DFT results

When spinel MgRh2O4 in Fd-3m (-1% [001] uniaxial strain) is calculated with PBEsol, the mass per unit volume is 6.321 g/cm³, the avg. NN distance rNN is 2.014 angstrom, the smallest first-neighbour distance of oxygen is 2.004 angstrom, the maximum distance from O to its first-shell neighbors is 2.043 angstrom and the mean transverse strain ε_trans is 0.406 %. In the lab, AlSb (zincblende, F-43m) at ambient pressure shows a band gap of 1.58 eV (300 K). We ran LDA on AlSb in R-3m (at p = 4 GPa) and found that its calculated bandgap energy is 0.00 eV.